Simulation summary

According to harmonic transition-state theory on r2SCAN+rVV10//rev-vdW-DF2, the elementary step cyclo[C(O)CH2CH2CHCHCH2CH2CH]* + O* -> cyclo[C(O)CH2CH2CCHCH2CH2CH]* + OH* on the Pt(111) surface (remark: the same calculation in rev-vdW-DF2 missed its lab check on barriers) has a base-10 logarithm of the per-site forward rate constant in s⁻¹ at 200 °C and unit coverages of 1.5, a base-10 logarithm of the per-site forward rate constant in s⁻¹ at 300 °C and unit coverages of 3.6, a base-10 logarithm of the per-site forward rate constant in s⁻¹ at 400 °C and unit coverages of 5.1 and a log10 of the site-normalized backward rate constant in s⁻¹ at unit coverages, 300 °C of 3.1.